| Compound | System | Functional | Remark | net Bader charge of the molybdenum atom in the ground state [e] | Bader charge on Mo in the core-hole state, including the charge of the hole [e] |
|---|---|---|---|---|---|
| p(2×1)-O/Mo(110) (0.5 ML, threefold hollow) | surface Mo atom (bonded to O, H and 10 Mo; 1.2 Å below the adsorbate-free surface's top heavy atom) beside the adsorbed product of the step MeOH → OMe* + H* (MeOH dissociates at a bond to H), coverage 0.89 per nm² | r2SCAN on r2SCAN+rVV10 geometries | the product may have lower forms | 0.47 | 0.02 |